Calculated properties

Crystal & Symmetry & Case & Theory & Remark & Result \\
\hline
Sr$_{3}$Ca$_{2}$As$_{3}$(0001) surface & P6$_{3}$/mcm & - & PET-MAD, on structures that it relaxed and DFT didn't & on (0001), N next to Ca, H to As, Ca and Sr & dissociative adsorption barrier of gas-phase NH$_{3}$ (MLIP, on MLIP-relaxed structures) 0.11 eV; energy barrier for NH$_{3}$(ads) dissociation from a machine learning force field (MLFF), with structures optimised by the same model 1.06 eV; energy of the NH$_{3}$ dissociation transition state, optimised and evaluated with a machine-learned interatomic potential 0.11 eV \\
YNi$_{4}$In(100) surface & F-43m & - & PET-MAD, on structures that it relaxed and DFT didn't & on (100), with the saddle 0.28 eV below the gas & dissociative adsorption barrier of gas-phase NH$_{3}$ (MLIP, on MLIP-relaxed structures) 0.00 eV \\
CaSn3 & R-3m & (10-17) surface & PET-MAD, on structures that it relaxed and DFT didn't & on (10−17), next to Sn & dissociative adsorption barrier of gas-phase NH$_{3}$ (MLIP, on MLIP-relaxed structures) 0.49 eV; energy barrier for NH$_{3}$(ads) dissociation from a machine learning force field (MLFF), with structures optimised by the same model 1.40 eV; energy of the NH$_{3}$ dissociation transition state, optimised and evaluated with a machine-learned interatomic potential 0.49 eV; E$_{ads}$(dissociated NH$_{3}$, adjacent fragments, MLIP//MLIP) -0.01 eV \\
BaCuGeN(001) surface & P4/nmm & - & PET-MAD, on structures that it relaxed and DFT didn't & on (001), with the saddle 0.04 eV below the gas & dissociative adsorption barrier of gas-phase NH$_{3}$ (MLIP, on MLIP-relaxed structures) 0.00 eV \\